DFT results

Crystal & Symmetry & Functional & Remark & Energy of formation [eV per atom] \\
\hline
V$_{3}$PdCu$_{3}$In & No. 99 & revPBE & - & 0.03 \\
Sc$_{4}$C$_{3}$N & No. 221 & LDA & - & -0.71 \\
δ-Al$_{3}$Pd$_{2}$ & - & PBEsol & doubtful: it includes the strain energy of another functional's geometry & -0.79 \\
NbNiGe$_{2}$Si$_{2}$ & No. 5 & r2SCAN & doubtful: it includes the strain energy of another functional's geometry & 0.07 \\
Sr2Mg3As2O2 & I4/mmm & MACE-MPA-0 (machine-learned potential) & - & -1.73 \\
WSnS$_{2}$Se$_{2}$ & No. 156 & LDA & doubtful: it includes the strain energy of another functional's geometry & -0.36 \\
In4As3Sb & Cm & SevenNet-l3i5+D3(BJ) (machine-learned potential) & - & -0.14 \\
GeBi$_{3}$GaTe$_{7}$ & No. 156 & LDA & doubtful: it includes the strain energy of another functional's geometry & -0.14 \\